Simulation summary

CaBi2HfO6 in R3 was studied in DFT-PBEsol, where its static dielectric constant equals 37.3.
Within DFT-r2SCAN, weberite-type La3TaO7 in Cmcm (+0.5% uniaxial strain along [100]) is found to have a lattice parameter along the a axis of 11.26 angstrom, a cell parameter along the b axis of 7.563 angstrom, a c-axis length of 7.764 angstrom, a ρ$_{calc}$ of 7.133 g cm⁻³, an avg. NN distance r$_{NN}$ of 2.161 angstrom and a shortest Ta–X distance (X in the first shell) of 1.993 angstrom.